1. low-density amorphous InGaZnO4 (5.53 g/cm³), O atom (bonded to 2 In and 1 Zn; 3.16 Å from the defect) at an O vacancy holding two H (charge 0; as two H on metals; the missing O was bonded to 3 In and 1 Ga; nearest metals Ga at 1.9 Å, In at 2.3 Å, In at 2.4 Å, In at 2.8 Å and In at 3.6 Å): LAK on r2SCAN geometries (remark: such values missed their lab check; a learned potential made the glass; includes a lasting rearrangement of the glass) C_Q (e²qQ/h) of ¹⁷O 5.00 MHz